Compound	Space group	Functional	Density of states within about 0.2 eV of the Fermi level [states/eV per atom]
Li5Cd4	P-3m1	LDA (VWN)	0.377